Computed values

With WC, we obtain for rhombohedral GeSn8C (R3m, No. 160) (remark: doubtful: it includes the strain energy of another functional's geometry) a formation enthalpy of 0.38 eV atom⁻¹.
With MACE-MPA-0 (machine-learned potential), we obtain for orthorhombic Pb3Si (Pmma, No. 51) a formation enthalpy of 0.36 eV atom⁻¹.
With WC, we obtain for monoclinic Mg2Cd2S3Se (C2, No. 5) (remark: doubtful: it includes the strain energy of another functional's geometry) a formation enthalpy of -1.02 eV atom⁻¹.
Experimentally, UAs (Fm-3m) has a formation enthalpy of -1.2142 eV/atom (298 K). Calculations on NaCl-type UAs with LDA yield a formation enthalpy of -0.50 eV atom⁻¹.
With PET-OMat-S (machine-learned potential), we obtain for orthorhombic NbP (Pnma, No. 62) a formation enthalpy of -0.72 eV atom⁻¹.
Calculations on tetragonal MgB2Te4 (I4/m, No. 87) with HSE06 yield a formation enthalpy of -0.02 eV atom⁻¹.
With PBEsol, we obtain for orthorhombic CuHg2InS4 (Pmn2_1, No. 31) a formation enthalpy of -0.36 eV atom⁻¹.
With optB86b-vdW, we obtain for Zr6CrSb2 (P-62m) a formation enthalpy of -0.45 eV atom⁻¹.